Computed values

* In3Ga3N2As4 (space group Cm): HSE06 calculated highest occupied to lowest unoccupied eigenvalue gap 0.029 eV